Calculated properties

formula & case & theory & remark & stable charge with the Fermi level at the VBM of β-Ga$_2$O$_3$ [e] & stable charge state at E$_F$ = CBM of β-Ga$_2$O$_3$ [e] \\
\hline
V_O near the a-SiO$_2$/β-Ga$_2$O$_3$(010) interface & 5.3 Å into β-Ga$_2$O$_3$ from interface 1, site bonded to 3 Ga & r2SCAN & one site in one model; shallow levels aren't counted & 2 & 0.00 \\